DFT results

HSE06+D3(BJ) run on HfZrSeTe₃ [Cm, no. 8], As_Te defect (site 2 of 3), sublattice concentration 1/18 (remark: doubtful: it includes the strain energy of another functional's geometry) finished: substitution energy = 0.94 eV
HSE06 run on Ca₅Y₃S₈ [R3̄m, no. 166], Pb_Ca defect (site 1 of 3), sublattice concentration 1/10 finished: density of states within about 0.4 eV of the Fermi level = 0.239 states/eV per atom
PBEsol run on Mo₂Rh₅Co [Amm2, no. 38], neutral Mo_Rh defect (site 2 of 3), simulation box of 32 atoms finished: mean outward shift of the defect site's first shell of neighbours = 0.001 Å, largest shift of a host atom = 0.016 Å
r2SCAN run on ScZr₃Pd₁₂ [P4/mmm, no. 123], neutral V_Zr defect (site 2 of 2), simulation box of 32 atoms finished: mean outward shift of the defect site's first shell of neighbours = -0.028 Å, largest shift of a host atom = 0.177 Å
PBEsol run on ZrTiZn4 [F-43m], neutral Zr vacancy, 24-atom cell (remark: doubtful) finished: net spin moment of the cell = 6.117 μB
PBEsol run on Zn₄O₃S (100) surface [I4̄2m, no. 121], 11.9 Å thick film finished: ionization potential = 4.84 eV
PET-OMat-S (machine-learned potential) run on HfTi₂Ni₂Si₃ [Pm, no. 6], neutral V_Ni defect (3-fold site), relative to the pure elements, supercell of 32 atoms finished: formation energy = 1.20 eV
r2SCAN run on W3Cu2Al4 [C2/m] finished: lattice constant a = 9.178 Å, lattice constant b = 4.298 Å, lattice constant c = 7.900 Å, density = 10.18 g/cm³, mean distance to the nearest neighbour = 2.510 Å, β of the conventional cell = 124.5 °
HSE06 run on Sc₄CP₂ (010) surface [Pbam, no. 55], 15.5 Å thick film finished: work function = 2.70 eV
r2SCAN run on SrRh₂Sn₂ [P4/nmm, no. 129] finished: density of states within about 0.2 eV of the Fermi level = 0.515 states/eV per atom
HSE06 run on Be3CdZn2Te6 [P3m1], Br substituting for Te (site 2 of 6), 1 in 24 finished: calculated gap between filled and empty levels = 0.000 eV
HSE06 run on ScFe₄Si₂ (001) surface [P4₂/mnm, no. 136], 5.6 Å thick film (remark: doubtful) finished: work function = 4.43 eV
r2SCAN run on SnGeSi2O8 [P-4], neutral Si vacancy, 48-atom cell, from the pure elements finished: formation energy = 15.44 eV
WC run on In₅GaP₅As [Pmm2, no. 25], neutral Pᵢ defect, relative to the pure elements, supercell of 24 atoms (remark: doubtful: it includes the strain energy of another functional's geometry) finished: formation energy = 2.61 eV
vdW-DF3-opt1 run on ZrRh₃Ge₂ (101̄0) surface [P6₃/mmc, no. 194], 3.7 Å thick film finished: density of states within about 0.2 eV of the Fermi level = 0.729 states/eV per atom
r2SCAN run on MgYAu₂ (110) surface [P4/mmm, no. 123], 7.2 Å thick film finished: density of states within about 0.2 eV of the Fermi level = 0.558 states/eV per atom